Task: estimate the HSE06 on r2SCAN geometries result for a Zn atom (bonded to 4 O; 3.54 Å from the defect) at interstitial H (charge -1; as a hydroxyl; nearest metals Zn at 2.3 Å, In at 2.5 Å, In at 2.6 Å, In at 3.0 Å and Ga at 3.5 Å) in InGaZnO4 (amorphous, low density, 5.53 g/cm³) (remark: such values missed their lab check; a learned potential made the glass; metals trap two of the electrons, and in HSE06 such forms are almost never as stable as charge +1; includes a lasting rearrangement of the glass).
Answer: quadrupole coupling C_Q of ⁶⁷Zn 20.8 MHz